DFT results

| Formula | Space group | System | Functional | Remark | ΔE relative to the P4mm configuration [meV/atom] |
|---|---|---|---|---|---|
| LuScNb2Si2 | Ima2 | - | PET-OMAD-S (machine-learned potential) | doubtful: the cells may differ in a second way, such as a distortion that only some of them made, so their differences needn't come from the stated change | -4.060 |
| Cs2Ca2PAs | Pmma | - | r²SCAN | - | -0.827 |
| Ti3RuCoCu | I4/mmm | I4/mmm chemical order, 100% hetero-pairs | rev-vdW-DF2 | doubtful: it includes the strain energy of another functional's geometry | 10.39 |
| MgTaPtAu | I-4m2 | - | LDA | doubtful: it includes the strain energy of another functional's geometry | 10.57 |